Formula & Case & Method & Remark & Result \\
\hline
bare W(110) & tetrakis(dimethylamido)hafnium adsorbed on a full inhibitor layer of hexanethiol (bound by HexSH → C6H13S* + ½ H2; 6.1 per nm²), 1.48 nm² cell, gas at 10 Pa & transition-state theory on r2SCAN+rVV10 & not checked against measurements; with estimated vibrations & log10 of the equilibrium fractional coverage by the intact molecule, ignoring reactions (250 °C) -11.9 \\
amorphous Al2O3 with 7.2 OH per nm² & tricarbonyl(1,3-cyclohexadiene)ruthenium adsorbed, 1.11 nm² cell, gas at 10 Pa & transition-state theory on ωB97M-V//r2SCAN+rVV10 & not checked against measurements; one patch of a glass that a learned potential made; the slab has a lower form & log10 of the equilibrium fractional coverage by the intact molecule, ignoring reactions (250 °C) -6.0 \\
pristine Cu(111) & tetrakis(dimethylamido)hafnium adsorbed on a full inhibitor layer of HCOOH (bound by HCOOH → CHO2* + ½ H2; 6.7 per nm²), 10 Pa gas pressure, 1.48 nm² cell & transition-state theory on rev-vdW-DF2//r2SCAN+rVV10 & not checked against measurements; with estimated vibrations & log10 of the equilibrium fractional coverage by the intact molecule, ignoring reactions (250 °C) -11.4 \\
pristine Ru(0001) & dicarbonyl(cyclopentadienyl)cobalt adsorbed on a full inhibitor layer of acetylacetone (enol) (bound by Hacac → C5H7O2* + ½ H2; 2.5 per nm²), 10 Pa gas pressure, 1.57 nm² cell & transition-state theory on r2SCAN+rVV10 & not checked against measurements; it binds more strongly between the inhibitors; rates may be too high at low temperature; with estimated vibrations & log10 of the equilibrium fractional coverage by the intact molecule, ignoring reactions (250 °C) -6.8 \\
clean TiN(100) & SiH2I2 adsorbed on a full inhibitor layer of butanethiol (bound by BuSH → C4H9S* + ½ H2; 5.6 per nm²), 10 Pa gas pressure, 1.78 nm² cell & transition-state theory on optB88-vdW//r2SCAN+rVV10 & not checked against measurements; the reference layer relaxed to a lower form; with estimated vibrations & log10 of the equilibrium fractional coverage by the intact molecule, ignoring reactions (400 °C) -10.9 \\
β-phase Si$_{3}$N$_{4}$(0001) covered by 6.0 OH and 6.0 NH per nm² & bis(2,4-dimethylpentadienyl)ruthenium adsorbed, 10 Pa gas pressure, 1.50 nm² cell & transition-state theory on ωB97M-V//r2SCAN+rVV10 & not checked against measurements; the slab has a lower form & log10 of the equilibrium fractional coverage by the intact molecule, ignoring reactions (250 °C) -5.2 \\
amorphous HfO$_{2}$ film surface with an areal OH density of 6.7/nm² & tetrakis(ethylmethylamido)hafnium adsorbed on a full inhibitor layer of acetylacetone (enol) (bound by Hacac + OH* → C5H7O2* + H2O; 3.3 per nm²), 10 Pa gas pressure, 1.19 nm² cell & transition-state theory on ωB97M-V//r2SCAN+rVV10 & not checked against measurements; crowded by its periodic images; one patch of a glass that a learned potential made; with estimated vibrations & log10 of the equilibrium fractional coverage by the intact molecule, ignoring reactions (250 °C) -9.1 \\
amorphous SiO$_{2}$ film surface with an areal OH density of 4.1/nm² & Mo(CO)6 adsorbed on a full inhibitor layer of trimethoxy(propyl)silane (bound by Si(nPr)(OMe)3 + H* → SiC5H13O2* + CH4O; 2.8 per nm²), 10 Pa gas pressure, 1.45 nm² cell & transition-state theory on rev-vdW-DF2//r2SCAN+rVV10 & not checked against measurements; one patch of a glass that a learned potential made; the slab has a lower form; with estimated vibrations & log10 of the equilibrium fractional coverage by the intact molecule, ignoring reactions (250 °C) -9.0 \\
pristine Co(0001) & pentakis(dimethylamido)tantalum adsorbed, 10 Pa gas pressure, 0.84 nm² cell & transition-state theory on optB88-vdW//r2SCAN+rVV10 & not checked against measurements; crowded by its periodic images & log10 of the equilibrium fractional coverage by the intact molecule, ignoring reactions (250 °C) -0.6 \\
pristine Pt(111) & MoF6 adsorbed, 10 Pa gas pressure, 1.07 nm² cell & transition-state theory on optB88-vdW//r2SCAN+rVV10 & not checked against measurements; a structure isn't fully relaxed; its electronic state is in doubt & log10 of the equilibrium fractional coverage by the intact molecule, ignoring reactions (250 °C) -6.7 \\
amorphous Ta2O5 with 4.7 OH per nm² & H2 adsorbed on a full inhibitor layer of acetic acid (bound by AcOH + OH* → C2H3O2* + H2O; 3.9 per nm²), 1.27 nm² cell, gas at 10 Pa & transition-state theory on rev-vdW-DF2//r2SCAN+rVV10 & r2SCAN+rVV10 missed its lab check on layers' densities and losses; one patch of a glass that a learned potential made; the reference surface relaxed to a lower form; the slab has a lower form & log10 of the equilibrium fractional coverage by the intact molecule, ignoring reactions (250 °C) -7.7 \\
clean TiSi$_{2}$(001) with the C54 structure & HfCl4 adsorbed on a full inhibitor layer of pyridine (bound by pyridine → C5H4N* + H*; 3.8 per nm²), less one molecule per cell,, 10 Pa gas pressure, 1.57 nm² cell & transition-state theory on rev-vdW-DF2//r2SCAN+rVV10 & not checked against measurements; the slab has a lower form; with estimated vibrations & log10 of the equilibrium fractional coverage by the intact molecule, ignoring reactions (250 °C) -6.5 \\
amorphous TiO$_{2}$ film surface with an areal OH density of 4.1/nm² & MoO2Cl2 adsorbed on a full inhibitor layer of ethanol (bound by EtOH + OH* → C2H5O* + H2O; 4.1 per nm²), less one molecule per cell,, 10 Pa gas pressure, 1.46 nm² cell & transition-state theory on ωB97M-V//r2SCAN+rVV10 & not checked against measurements; one patch of a glass that a learned potential made; with estimated vibrations & log10 of the equilibrium fractional coverage by the intact molecule, ignoring reactions (400 °C) -3.7 \\
a-MoO$_{3}$ surface (4.1 OH nm⁻²) representing the native oxide of molybdenum & HfCl4 adsorbed on a full inhibitor layer of aniline (bound by aniline + OH* → C6H6N* + H2O; 2.7 per nm²), 10 Pa gas pressure, 1.46 nm² cell & transition-state theory on rev-vdW-DF2//r2SCAN+rVV10 & not checked against measurements; one patch of a glass that a learned potential made; with estimated vibrations & log10 of the equilibrium fractional coverage by the intact molecule, ignoring reactions (250 °C) -3.8 \\
AlN(0001), with NH2 on three in four of the top Al atoms and NH3 on the rest & pyridine adsorbed, 1.00 nm² cell, gas at 10 Pa & transition-state theory on HSE06-D3(BJ)//r2SCAN+rVV10 & not checked against measurements; the polar slab has an unscreened field & log10 of the equilibrium fractional coverage by the intact molecule, ignoring reactions (250 °C) -7.5 \\
amorphous Si$_{2}$N$_{2}$O functionalized with NH$_{2}$ at 1.7/nm², OH at 3.4/nm² and NH at 3.4/nm² & HfCl4 adsorbed, 10 Pa gas pressure, 1.18 nm² cell & transition-state theory on optB88-vdW//r2SCAN+rVV10 & not checked against measurements; includes a surface proton's move; one patch of a glass that a learned potential made; the slab has a lower form & log10 of the equilibrium fractional coverage by the intact molecule, ignoring reactions (250 °C) 0.0 \\
pristine Mo(110) & MoO2Cl2 adsorbed on a full inhibitor layer of N,N-dimethylaniline (bound by PhNMe2 → C8H10N* + ½ H2; 2.0 per nm²), less one molecule per cell,, 10 Pa gas pressure, 1.54 nm² cell & transition-state theory on optB88-vdW//r2SCAN+rVV10 & not checked against measurements; with estimated vibrations & log10 of the equilibrium fractional coverage by the intact molecule, ignoring reactions (400 °C) 0.0 \\
Cu$_{2}$O(100) with a bridging OH density of 5.6 nm⁻², as a model of the native oxide on Cu & methoxo(methyl)bis(methylcyclopentadienyl)hafnium adsorbed, 10 Pa gas pressure, 1.43 nm² cell & transition-state theory on optB88-vdW//r2SCAN+rVV10 & not checked against measurements & log10 of the equilibrium fractional coverage by the intact molecule, ignoring reactions (250 °C) -4.6 \\